First-principles data

At the r2SCAN+rVV10 level, NaPaTe2 (R-3m) shows a formation energy of -1.06 eV/atom.

According to DFT-r2SCAN, monoclinic Sc₂Cr₄Al₃C₃ (C2/c, No. 15) has a formation energy of -0.41 eV/atom.

At the DFT-r2SCAN level, rhombohedral Ti₂Cu₂AuZn₂ (R-3m, No. 166) shows a formation energy of -0.20 eV/atom.

At the r2SCAN+U+rVV10 level, RbPb2VCl8 (P2/m) shows a formation energy of -1.49 eV/atom.

At the DFT-r2SCAN level, orthorhombic Ca₅Au₆In (Immm, No. 71) shows a formation energy of -0.76 eV/atom.

According to DFT-r2SCAN, orthorhombic K₃BS₃O₁₂ (Ibca, No. 73) has a formation energy of -1.91 eV/atom.

At the r2SCAN+U+rVV10 level, Ra2MnBr6 (P21/c) shows a formation energy of -2.09 eV/atom.

According to DFT-r2SCAN, hexagonal Zr₆PdSn₂ (P-62m, No. 189) has a formation energy of -0.52 eV/atom.

At the r2SCAN+rVV10 level, Ag2MgBr4 (I-42m) shows a formation energy of -0.90 eV/atom.

At the DFT-r2SCAN level, orthorhombic Mn₈Si (Fmm2, No. 42) shows a formation energy of -0.07 eV/atom.

According to r2SCAN+rVV10, triclinic C₈H₁₀ClNO₃ (P-1, No. 2) has a formation energy of -0.41 eV/atom.

At the DFT-r2SCAN level, monoclinic HfZrFeSi₂ (C2/m, No. 12) shows a formation energy of -0.78 eV/atom.

At the DFT-r2SCAN level, tetragonal CrRhIr (I4mm, No. 107) shows a formation energy of -0.15 eV/atom.

At the DFT-r2SCAN level, La5CuZn4 (P4/mmm) shows a formation energy of -0.28 eV/atom.

According to r2SCAN+U+rVV10, rhombohedral Li₂PbMnBr₆ (R3, No. 146) has a formation energy of -1.35 eV/atom.

According to r2SCAN+U, rhombohedral NaPu₂F₇ (R-3m, No. 166) has a formation energy of -3.91 eV/atom.

According to r2SCAN+rVV10, triclinic C₁₆H₈BrClF₃NO (P-1, No. 2) has a formation energy of -0.26 eV/atom.

At the DFT-r2SCAN level, Ti2Pd2Pt5 (C2/m) shows a formation energy of -0.71 eV/atom.

According to r2SCAN+rVV10, monoclinic SrIn₂I₄ (C2/m, No. 12) has a formation energy of -1.09 eV/atom.

At the DFT-r2SCAN level, WCo2Rh (Amm2) shows a formation energy of -0.01 eV/atom.

At the DFT-r2SCAN level, orthorhombic SbO(PO₄) (P2₁2₁2₁, No. 19) shows a formation energy of -1.93 eV/atom.

According to r2SCAN+U, tetragonal V₂WO₆ (P4₂/mnm, No. 136) has a formation energy of -2.42 eV/atom.

According to DFT-r2SCAN, rhombohedral BaAg₂Zn (R3m, No. 160) has a formation energy of -0.20 eV/atom.

According to DFT-r2SCAN, monoclinic Sc₂Mn₄Cu₃C₃ (C2/c, No. 15) has a formation energy of -0.22 eV/atom.